{"formula": "NiPtZn2", "sg": "Pmmn", "xc": "r2SCAN", "interband part of Im ε(ω) at a photon energy of 3 eV": 11, "interband part of Im ε(ω) at a photon energy of 5 eV": 6.9}
{"formula": "Tb3Ni6Al2", "sg": "Im-3m", "xc": "r2SCAN", "interband part of Im ε(ω) at a photon energy of 0.5 eV": 96, "interband part of Im ε(ω) at a photon energy of 0.75 eV": 63, "interband part of Im ε(ω) at a photon energy of 1 eV": 35, "interband part of Im ε(ω) at a photon energy of 1.25 eV": 26, "interband part of Im ε(ω) at a photon energy of 1.5 eV": 27, "interband part of Im ε(ω) at a photon energy of 2 eV": 27}
{"formula": "Ti3PtN", "sg": "Pm-3m", "xc": "r2SCAN", "interband part of Im ε(ω) at a photon energy of 3 eV": 15, "interband part of Im ε(ω) at a photon energy of 5 eV": 9.8}
{"formula": "TiIr6Zn5", "sg": "Immm", "xc": "r2SCAN", "interband part of Im ε(ω) at a photon energy of 3 eV": 19, "interband part of Im ε(ω) at a photon energy of 5 eV": 7.2}
{"formula": "Ga2Cu2MgCa", "sg": "P-3m1", "xc": "r2SCAN", "interband part of Im ε(ω) at a photon energy of 0.5 eV": 29, "interband part of Im ε(ω) at a photon energy of 0.75 eV": 33, "interband part of Im ε(ω) at a photon energy of 1 eV": 25, "interband part of Im ε(ω) at a photon energy of 1.25 eV": 16, "interband part of Im ε(ω) at a photon energy of 1.5 eV": 15, "interband part of Im ε(ω) at a photon energy of 2 eV": 15}
{"formula": "PdRuNiTa", "sg": "Pmmm", "xc": "r2SCAN", "interband part of Im ε(ω) at a photon energy of 0.5 eV": 30, "interband part of Im ε(ω) at a photon energy of 0.75 eV": 30, "interband part of Im ε(ω) at a photon energy of 1 eV": 31, "interband part of Im ε(ω) at a photon energy of 1.25 eV": 34, "interband part of Im ε(ω) at a photon energy of 1.5 eV": 40, "interband part of Im ε(ω) at a photon energy of 2 eV": 44}
{"formula": "SrPtSn2Si", "sg": "I4mm", "xc": "r2SCAN", "interband part of Im ε(ω) at a photon energy of 0.5 eV": 51, "interband part of Im ε(ω) at a photon energy of 0.75 eV": 43, "interband part of Im ε(ω) at a photon energy of 1 eV": 39, "interband part of Im ε(ω) at a photon energy of 1.25 eV": 26, "interband part of Im ε(ω) at a photon energy of 1.5 eV": 17, "interband part of Im ε(ω) at a photon energy of 2 eV": 18}
{"formula": "ordered Ba0.5Sr0.5RhGe", "sg": "P4mm", "xc": "r2SCAN+rVV10", "interband part of Im ε(ω) at a photon energy of 3 eV": 9.4, "interband part of Im ε(ω) at a photon energy of 5 eV": 4.1}